crystal & space group & functional & result \\
\hline
Pd$_{12}$Cu$_6$Sb & R-3 & r²SCAN+rVV10 & ratio of the second-largest to the largest principal plasma energy 0.88; total solar absorptance of a smooth, flat surface 33 %; daylight transmittance at a film thickness of 10 nm 25 %; plasmonic quality factor −ε$_1$/ε$_2$ at 1064 nm 0.58; power reflection coefficient at 1064 nm 74 %; reflectivity difference ΔR between polarisations at λ = 1064 nm 2 points \\
CaPdBi2 & P4/nmm & r2SCAN meta-GGA & ratio of the second-largest to the largest principal plasma energy 1; total solar absorptance of a smooth, flat surface 31 %; daylight transmittance at a film thickness of 10 nm 47 %; plasmonic quality factor −ε$_1$/ε$_2$ at 633 nm 1.33; power reflection coefficient at 633 nm 72 %; reflectivity difference ΔR between polarisations at λ = 633 nm 31 points \\